Calculated properties

formula, symmetry, system, method, remark, E_surf [J m-2]
Ba3Cu2O5, Immm, "(010) surface, 6.1 Å film", PBEsol, -, 0.77
Ti4Nb3 intermetallic, "I4/mmm, tetragonal", "(110) surface, 6.9 Å film", HISS, doubtful: it includes the strain energy of another functional's geometry, 2.17
zirconium niobium nitride ZrNb2N, "P4/nmm, tetragonal", "(100) surface, 9.8 Å film", MS0, doubtful: it includes the strain energy of another functional's geometry, 2.40
PdAg2 intermetallic, "I4/mmm, tetragonal", "(001) surface, 5.9 Å film", PBEsol, -, 1.15
V2Pd5, C2/c, "(001) surface, 7.0 Å film", MEAM (force field), -, 2.28
rhombohedral La2CoMnO6(11-20) surface, -, 10.9 Å film, SevenNet-0 (machine-learned potential), -, 0.79
Mg2InBi, Pmmn, "(100) surface, 13.3 Å film", r2SCAN+D4+SOC, "doubtful: the cells may differ in a second way, such as a distortion that only some of them made, so their differences needn't come from the stated change", 0.35
Sc3RuAg2 intermetallic, "P4/mmm, tetragonal", "(110) surface, 6.9 Å film", PET-OMAD-S (machine-learned potential), -, 1.41
Cs2SnCl3Br(100) surface, "I4mm, tetragonal", 5.5 Å film, PBEsol, -, 0.09
VMnAl2, F-43m, "(110) surface, 12.4 Å film", HSE06, doubtful: it includes the strain energy of another functional's geometry, -1.64
ScCu4P2, R-3m, "(11-20) surface, 3.9 Å film", HSEsol, doubtful: it includes the strain energy of another functional's geometry, 1.20
magnesium lead sulfide MgPb6S7, "C2/m, monoclinic", "(100) surface, 12.9 Å film", HSEsol, doubtful: it includes the strain energy of another functional's geometry, 0.24